First-principles data

Calculations on Ca2AgN(0 0 1) in Cmcm (thickness t = 7.3 Å) with SG4 yield a theoretical energy band gap of 0.00 eV.

With HSE06, we obtain for a neutral aluminum-site vacancy (V_Al) (site 4 of 8) in Al8PAs5Sb2 in Cm (32 atoms per supercell, pure elements as reference) (remark: doubtful: it includes the strain energy of another functional's geometry) an E_form of 3.91 eV.

With HISS, we obtain for the (010) surface of TlHClBr in Cm (10.0 Å film) an electron affinity (EA) of 2.15 eV.

Calculations on MgZnGeO4 in Imma with rigid-ion Morse (force field) yield a transverse wave speed cT in a polycrystalline solid of 4.089 km/s and a θD from elastic constants of 625.8 K.

Calculations on Sn substituting for Sb in La2AsSb in R-3m (1 in 7) with OFR2 yield a DOS within ~0.4 eV of EF of 0.329 states/eV per atom.

With optB88-vdW, we obtain for Nb3W2Mo in P4mm a DOS within ~0.2 eV of EF of 0.597 states/eV per atom.

With HSE06, we obtain for RbTlI2(10-10) in R-3m (thickness t = 4.3 Å) a specific surface energy of 0.15 J/m^2.

Calculations on In3Ga2As4Sb(11-20) in R3m (thickness t = 8.5 Å) with HSE06 yield a valence band maximum below the vacuum level of 5.23 eV.

Calculations on tin on the gallium site (Sn_Ga) in In3GaAs4 in P3m1 (1 out of 4) with r²SCAN yield a cell parameter a of 4.276 Å, a lattice parameter c of 13.95 Å, an average of the 4 shortest interatomic distances from the doping site of 2.707 Å and an atomic volume change ΔΩ/Ω0 of 1.881 %.

With r²SCAN, we obtain for oxygen on the carbon site (O_C) (site 2 of 2) in Mo2C in P-31m (1 out of 9) a DOS within ~0.4 eV of EF of 0.626 states/eV per atom.

With r²SCAN+rVV10, we obtain for Pt substituting for Ni in PdNiF6 in R-3 (1 in 4) a theoretical widest band gap in the vicinity of the Fermi level of 0.948 eV and a theoretical energy gap between occupied and unoccupied states of 0.000 eV.

With SevenNet-0 (machine-learned potential), we obtain for a neutral phosphorus-site vacancy (V_P) in BaPd4SnP2 in P4/mmm (32 atoms per supercell, pure elements as reference) an E_form of 1.65 eV.

Calculations on a neutral nitrogen-site vacancy (V_N) (site 1 of 4) in Ti5NbC2N4 in P3m1 (48 atoms/cell) with r²SCAN yield a mean outward relaxation of the nearest neighbours around the defect of 0.008 Å and a largest host-atom relaxation distance of 0.056 Å.

Calculations on Sr2CoCuP2(11-20) in P-6m2 (thickness t = 3.9 Å) with PBEsol yield a magnetic moment of 0.22 μB per atom.

Calculations on ZrTiC(0 0 1) in C2/m (thickness t = 10.8 Å) with SOGGA yield a WF of 3.22 eV.

Calculations on a neutral yttrium-site vacancy (V_Y) in Y3ScO in Pm-3m (35 atoms/cell) with HSE06 yield a DOS within ~0.4 eV of EF of 0.974 states/eV per atom.

With r²SCAN, we obtain for sodium on the titanium site (Na_Ti) in geikielite (MgTiO3) in R-3 (1 out of 8) a total spin magnetic moment of the cell of 3 μ_B and a maximum local spin moment of 0.645 μ_B.

Calculations on FeGeO3 clinopyroxene in C2/c with PBEsol yield a DOS within ~0.4 eV of EF of 0.190 states/eV per atom, a DOS spin polarization near EF of -95.10 % and a maximum local spin moment of 3.450 μ_B.

Calculations on a neutral copper-site vacancy (V_Cu) in Ir3Cu in C2/m (in the iridium-rich limit, using a cell of 36 atoms) with PBEsol yield an E_form of 1.79 eV.

With r²SCAN+rVV10, we obtain for Rh2Co(10-10) in P-3m1 (thickness t = 9.1 Å) a theoretical energy band gap of 0.00 eV.

With PET-OMat-S (machine-learned potential), we obtain for a neutral titanium-site vacancy (V_Ti) in TiTa5Pt2 in P-4m2 (32 atoms per supercell, pure elements as reference) an E_form of 2.95 eV.

Calculations on NaLiFe2P2 in P4mm with r²SCAN yield a cell parameter a of 3.716 Å and a lattice parameter c of 6.441 Å.

With LDA, we obtain for Ti2AgAl3 in Cmmm a volume per atom of 15.3 Å³ per atom.

With r²SCAN, we obtain for Pt2AuCu(11-20) in P63/mmc (thickness t = 4.1 Å) a WF of 4.97 eV.

Calculations on ScMnSi in P4/nmm with PBEsol yield a minimum optical phonon frequency ω_min at the Γ point (imaginary modes negative) of 162.7 1/cm.

Calculations on RbAgH2Br4 in I222 with PBEsol+D3(BJ) yield a theoretical widest band gap in the vicinity of the Fermi level of 2.833 eV and a theoretical energy gap between occupied and unoccupied states of 2.833 eV.

Calculations on Na2PdH4(1 0 1) in I4/mmm (thickness t = 12.3 Å) with HSE06 yield a theoretical energy band gap of 3.74 eV.

With HSE06, we obtain for BaYAgSe3(1 1 0) in Cmcm (thickness t = 12.1 Å) a theoretical minimum direct band gap of 2.533 eV.

Calculations on RhAsP(1 0 0) in P21 (thickness t = 16.2 Å) with HSE06 (remark: doubtful) yield a theoretical minimum direct band gap of 0.528 eV.

Calculations on a neutral magnesium-site vacancy (V_Mg) (site 1 of 4) in Mg9In2Al in P4/mmm (48 atoms/cell) with HSE06 yield a DOS within ~0.4 eV of EF of 0.364 states/eV per atom.

With MACE-MPA-0 (machine-learned potential), we obtain for Ca6GaAl(1 0 0) in I4/mmm (thickness t = 5.2 Å) a specific surface energy of 0.48 J/m^2.

With MACE-MPA-0 (machine-learned potential), we obtain for Cu2HfS2Se in C2/m a formation energy from the elements of -0.84 eV per atom.